First-principles data

anti-Ruddlesden–Popper Ca4As2O (I4/mmm) | diffusion Monte Carlo on cohesion (with LDA's fixed nodes) | DMC cohesive energy 4.18 eV per atom
beryllium arsenide (I-42d, #122) | diffusion Monte Carlo on cohesion (with LDA's fixed nodes) | DMC cohesive energy 3.32 eV per atom
barium diselenide (C2/c, #15) | diffusion Monte Carlo on cohesion (with LDA's fixed nodes) | DMC cohesive energy 4.00 eV per atom
alpha-lithium aluminium oxide | diffusion Monte Carlo on cohesion (with LDA's fixed nodes) | DMC cohesive energy 5.69 eV per atom